Calculated properties

compound & symmetry & case & functional & remark & result \\
\hline
cubic AlNi₃ & No. 221 & interstitial F (Fᵢ) diffusion, exposed to HF and H₂ at 1 bar each, extrapolated from infinite dilution, ignoring compound formation & r2SCAN + harmonic transition-state theory & not checked against measurements; run without spin, though r2SCAN would give the crystal moments & log10 of the permeability in atoms/(m s) (100 °C) -36.4; log10 of the permeability in atoms/(m s) (400 °C) -12.2; log10 of the permeability in atoms/(m s) (800 °C) -1.0 \\
2-atom Ni cluster adsorbed on Si(111) whose top Si atoms each carry one CH₃ & - & most stable structure located, not reacted with the substrate & rev-vdW-DF2 & the same calculation in r2SCAN+rVV10 missed its lab check; may include a change of the surface itself; an atom lies within the surface & energy per atom relative to the bulk metal 1.51 eV \\
NH3 adsorbed on Pt(111), with a quarter layer of O in fcc hollows (2×2) & - & coverage 0.94 per nm², intact & RPBE & not checked against measurements & adsorption energy (negative if bound) -0.68 eV \\
amorphous In-Ga-Zn oxide (In:Ga:Zn = 10:1:1) & - & O atom (bonded to 4 In; 3.11 Å from the defect) at an O vacancy (charge 0; the missing O was bonded to 3 In; nearest metals In at 1.3 Å, In at 1.9 Å, In at 2.5 Å, In at 3.6 Å and In at 3.6 Å) & r2SCAN & such values missed their lab check; a learned potential made the glass; includes a lasting rearrangement of the glass & quadrupole coupling C_Q of ¹⁷O 2.07 MHz; field-gradient asymmetry η 0.65 \\